{"formula": "antiperovskite Cu4N", "sg": "Pm-3m", "xc": "DFT-LDA", "electronic density of states near the Fermi level (within about 0.4 eV) [states/eV per atom]": 0.347}
{"formula": "Ti4Ta2C5", "sg": "C2/m", "xc": "HSE06 hybrid DFT", "electronic density of states near the Fermi level (within about 0.4 eV) [states/eV per atom]": 0.249}
{"formula": "Ti4SnBiN2", "sg": "P-6m2, no. 187", "case": "neutral Ti-site vacancy (site 1 of 2), 32-atom cell", "xc": "DFT-LDA", "electronic density of states near the Fermi level (within about 0.4 eV) [states/eV per atom]": 0.629}
{"formula": "Au2Ag", "sg": "Fddd, no. 70", "case": "Ag-site Mg, 1 in 8", "xc": "HSE06 hybrid DFT", "electronic density of states near the Fermi level (within about 0.4 eV) [states/eV per atom]": 0.247}